DFT results

## α-cristobalite SiO2(101) with 4.9 single silanols per nm², band of the O-H stretch of hydrogen-bonded OH bonded to Hf and Si (one mode per cell) at the reacting site after the step O-H* + HfBr4 → O-HfBr3* + HBr, 1.6 nm² cell
r²SCAN+rVV10 results
remark: such values missed their lab check in r2SCAN+rVV10; the product may have lower forms
ν̃_harm: 3511 cm^-1
ν̃_harm with H replaced by ²H: 2557 cm^-1

## O-site vacancy in amorphous quaternary In–Ga–Zn–O, In:Ga:Zn = 2:1:1, mean over samples, EF = E_CBM, vs. ½O₂
DD-PBE0 results
remark: a learned potential made the glass; not checked against measurements
E_form (q = +2, most stable site): 2.55 eV
E_form (q = 0, most stable site): 2.37 eV

## ZrO₂:Ce (Pca2₁, Ce on 6.25% of cation sites), in-plane lattice fixed to the polar phase's (111) plane at -1% biaxial strain, most stable orientation of this phase, one Zr₃₀Ce₂O₆₄ special quasirandom structure
r²SCAN+rVV10 results
Bader charge of Ce (average): 2.41 e
Bader charge of Zr (average): 2.69 e
Bader charge of O (average): -1.34 e

## *Al(CH₃)₂Cl + *RuCl₂(CO)₃ → *Al(CH₃)₂Cl₂ + *RuCl(CO)₃ on Al-terminated RuAl(100)
RPBE//rev-vdW-DF2 results
remark: close to its periodic image, so may depend on the cell's size; no saddle, as the path falls straight to the products
energy barrier of the proposed pathway from the isolated adsorbed reactants: 0.45 eV

## SiBrI₃ adsorbed on the Si-terminated TaSi₂(101̄2) surface
optB88-vdW//rev-vdW-DF2 results
remark: the same calculation in rev-vdW-DF2 missed its lab check on binding energies; some starts fell apart, so it may be short-lived
ΔG of adsorption at 200 °C and a pressure of 10 Pa, harmonic adsorbate model: 0.54 eV
ΔG of adsorption at 300 °C and a pressure of 10 Pa, harmonic adsorbate model: 0.81 eV
ΔG of adsorption at 400 °C and a pressure of 10 Pa, harmonic adsorbate model: 1.07 eV

## cubic Ni₆Lu₃Si₂ (space group Im3̄m, #229), DFT-r2SCAN optimised crystal structure
LAK results
⟨vF⟩: 2.53 ×10⁵ m/s

## organosilicate glass (SiCOH) with CH3/Si = 1 (Si₂₂C₂₂O₃₃H₆₆ model), reaction Si-O + H2O → Si-OH + H-O of one molecule with one Si-O bond, one site picked for a low-lying TS, d(Si–O) = 1.62 Å, ∠Si–O–Si = 152°, attacked Si bound to 3 O + 1 C, leaving O to 2 Si
PBE0-D3(BJ) on r²SCAN+rVV10 geometries results
remark: the glass is a bond-switching model
calculated Γ-point band gap of the cell before the molecule is introduced: 7.65 eV
calculated Γ-point electronic gap of the cell in the initial state (molecule in place, not yet reacted): 7.64 eV
calculated zone-center band gap of the transition-state supercell: 7.56 eV
calculated band gap Eg of the simulation cell (Γ point, product): 7.70 eV

## β-Si3N4(0001) with 6.0 OH and 6.0 NH per nm², bis(dimethylamino)dimethylsilane adsorbed, 1.50 nm² cell
ωB97M-V//r²SCAN+rVV10 results
remark: not checked against measurements; the slab has a lower form
energy change on adsorption of the intact molecule (negative if bound): -0.95 eV

## gaseous Al(CF3)Cl, name: chloro(trifluoromethyl)aluminium
PBE0-D3(BJ)//ωB97X-D3(BJ) results
remark: not checked against measurements
vertical ionization potential: 8.92 eV
adiabatic ionization potential with rearrangement of the cation: 6.67 eV
vertical electron affinity (VEA): 1.78 eV
EA_adiab: 2.27 eV
anion VDE: 2.73 eV

## HfO₂ with the monoclinic P21/c structure, Gd acceptors on 6.25% of the cation sublattice, O-site vacancies (1.56%) providing charge compensation, in-plane lattice fixed to the polar phase's (001) plane at 0% biaxial strain, most stable orientation of this phase, one Hf₃₀Gd₂O₆₃ special quasirandom structure
r²SCAN+rVV10 results
remark: not checked against measurements
shortest lattice parameter of the pseudocubic cell: 5.036 angstrom
length of the middle pseudocubic axis: 5.251 angstrom
longest pseudocubic lattice constant: 5.284 angstrom

## tetragonal tungsten disilicide (space group I4/mmm, #139), C11b-type structure, fully relaxed shear deformation in the (001)[100] system
PBEsol results
remark: not checked against measurements; in r2SCAN an instability sets in before the peak
shear strain (engineering) at peak stress: 25.5 %

## clean m-HfO₂(1̄11), N atom (in C2H6N; bonded to 2 C, and to Hf of the surface) of reacted SiMe2(NMe2)2 (split into C4H12NSi (on Hf and O) and C2H6N (on Hf)), adsorbed at an areal density of 0.76/nm²
r²SCAN+rVV10 results
remark: other products may be lower
N-C bond length (min): 1.45 angstrom
maximum N–C bond length: 1.46 angstrom
N–Hf bond length to the surface: 2.10 angstrom
height above the topmost non-hydrogen atom of the adsorbate-free surface: 0.9 angstrom

## thermal (plasma-free) ALD of Rh on Rh(111), Rh(CH₂CHCH₂)(CO)₂ + NH₃ chemistry, doses: 10 Pa for 2 s then 100 Pa for 10 s, with 5 s purges
a mean-field microkinetic model on r²SCAN+rVV10//rev-vdW-DF2 (worse than guessing on published processes) results
remark: this model missed its lab check; the model has no sink for the precursor's carbon, so any that stays limits growth; the slab's lower magnetic state isn't used; no growth of Rh, with solid C favoured; that may be false, as this functional puts deposition too far uphill; not yet steady
net Rh gain per ALD cycle at a substrate temperature of 100 °C: 0.0061 atoms/nm²
net Rh gain per ALD cycle at a substrate temperature of 200 °C: 0.077 atoms/nm²

## pristine Pt(111), one impact of a neutral 6.8 eV Xe atom, incident axis tilted 30° from the surface normal, two top-layer Pt atoms 1.11 and 1.77 Å off axis, slab T = 0 K, depth from the top host atom (+ below, − above)
r²SCAN molecular dynamics results
remark: one trajectory, not a mean
kinetic energy of the substrate at t = 1.3 fs: 0.00 eV
kinetic energy of the substrate at t = 24 fs: 0.00 eV
kinetic energy of the substrate at t = 44.4 fs: 0.00 eV
kinetic energy of the substrate at t = 65 fs: 0.00 eV
kinetic energy of the substrate at t = 86.3 fs: 0.04 eV
kinetic energy of the substrate at t = 117.8 fs: 1.48 eV

## H loss from N(CH₃)₂* to give CH₃NCH₂* and H* on the Si-terminated (210) facet of TiSi (axis convention b < c < a)
optB88-vdW//rev-vdW-DF2 results
remark: the same calculation in rev-vdW-DF2 missed its lab check
Ea from the adsorbed reactant: 1.04 eV

## AlN (0001) face covered with adsorbed hydrogen, reaction Mg(C5H5)2(g) + H* → MgC5H5* + C5H6(g) (exchange with a surface group; the molecule's C atom bonds to the surface group's H atom, and the rest of the molecule stays on the surface) at a surface Al atom, 3/4 ML H, 1.00 nm² supercell
rev-vdW-DF2//r²SCAN+rVV10 results
remark: not checked against measurements; other bonds change too; the product isn't quite the equation's
energy of the separated products relative to the separated reactants: 0.90 eV
ΔE_des of the gaseous product: 3.34 eV

## the reaction SiCl2N(CH3)2* → SiClN(CH3)2* + Cl* on Si-terminated MnP-type RhSi(011) (axes b < a < c)
harmonic transition-state theory on RPBE//rev-vdW-DF2 results
decadic logarithm of the forward rate coefficient in s⁻¹ at 200 °C: 10.2
decadic logarithm of the forward rate coefficient in s⁻¹ at 300 °C: 10.7
decadic logarithm of the forward rate coefficient in s⁻¹ at 400 °C: 11.0
common logarithm of the rate constant of the back reaction in s⁻¹ per site, at 300 °C and unit coverages: 5.3

## wurtzite ZnO (space group P63mc)
r²SCAN+rVV10//rev-vdW-DF2 results
remark: not checked against measurements; has imaginary modes
harmonic formation enthalpy at 298 K relative to solid Zn and gaseous O₂ at 1 bar: -1.663 eV atom⁻¹

## 4H-SiC(0001), with one H on each top Si atom, after adsorbing 6.1 HF per nm², lateral cell area of 0.98 nm²
HSE06//r²SCAN+rVV10 results
remark: a rebuilt layer, which a real surface needn't reach; on the hexagonally stacked one of this polytype's two terraces; r2SCAN+rVV10 missed its lab check on level shifts
valence-band maximum (VBM) of the upper half-slab on the absolute vacuum scale: -7.71 eV
LUMO energy of the top half of the slab with respect to the vacuum level: -3.89 eV

## bare a-InGaZnO₄, C atom (bonded to 2 H and C, and to Zn of the surface) of intact adsorbed GaEt3, adsorbed at an areal density of 0.86/nm²
HSE06 ΔSCF on r²SCAN+rVV10 geometries results
remark: its lab check passed, but had no case like this; one small patch, and a learned potential made the glass; partly dissociated, with a bond stretched by over 18%; at best metastable, as a reacted form is lower
C 1s core-level binding energy (CLBE, from the surface's pre-adsorption vacuum level, aligned to one measured peak): 290.05 eV

## BuSH adsorbed on bare β-Mo2N(001), coverage 0.69 × 10¹⁴ cm⁻², molecular state
r²SCAN+rVV10 results
remark: the surface is metastable, as it has a lower form; at best metastable, as a reacted form is lower in r2SCAN+rVV10
shortest S-Mo bond length between adsorbate and surface: 2.51 angstrom
largest-magnitude change in S-C bond length on adsorption (signed): 0.024 angstrom
largest-magnitude change in C-H bond length on adsorption (signed): 0.013 angstrom

## Si-O hydrolysis step in acidic wet etching of SiO₂ (modeled by the Si(OH)₃-OSi(OH)₃ cluster) with aqueous H₃O⁺, plus 4 explicit H2O, etchant conc. 1 M, proceeding associatively
ωB97M-V/SMD//B3LYP-D4 results
remark: this method missed its lab check; in ωB97M-V/SMD it lies below a neighboring minimum, so is no barrier from that side; a structure keeps a stray imaginary mode; probably too high, as the hydronium must stay beside the bond
Gibbs free energy change at 25 °C from the isolated reactants to the third transition state (transfer of hydrogen): 75.0 kJ mol⁻¹

## CHC(C)OH(ads) → CHC(C)O(ads) + H(ads) on the Ir(211) surface
harmonic transition-state theory on optB88-vdW//rev-vdW-DF2 results
remark: the same calculation in rev-vdW-DF2 missed its lab check on barriers
decadic logarithm of the forward rate coefficient in s⁻¹ at 200 °C: 6.7
decadic logarithm of the forward rate coefficient in s⁻¹ at 300 °C: 7.7
decadic logarithm of the forward rate coefficient in s⁻¹ at 400 °C: 8.5
common logarithm of the rate constant of the back reaction in s⁻¹ per site, at 300 °C and unit coverages: 5.7

## amorphous phase of In-Ga-Zn-O with 3:1:2 cation stoichiometry, O atom (bonded to 2 In and 1 Zn; 3.32 Å from the defect) at interstitial H (charge -1; as a hydroxyl; nearest metals Zn at 2.3 Å, Ga at 2.4 Å, Zn at 2.7 Å, In at 2.8 Å and Ga at 2.8 Å)
HSE06 on r²SCAN geometries results
remark: such values missed their lab check; a learned potential made the glass; it may ionize in a larger cell; metals trap two of the electrons, and in HSE06 such forms are almost never as stable as charge +1; includes a lasting rearrangement of the glass
¹⁷O quadrupolar coupling constant C_Q: 5.55 MHz